PBEsol ΔSCF on r²SCAN+rVV10 geometries predicts that a surface Ga atom (bonded to 4 O, and to S of the adsorbate; 1.7 Å below the adsorbate-free surface's top heavy atom) beside intact adsorbed EtSH on InGaZnO4 (amorphous, bare surface) (surface coverage 0.86 nm⁻²) (remark: its lab check passed, but had no case like this; one small patch, and a learned potential made the glass; its calibration, in a metal, may not carry over; at best metastable, as a reacted form is lower) has a Ga 2p3/2 binding energy (referenced to the vacuum level of the adsorbate-free surface, calibrated to one measured line) of 1122.58 eV.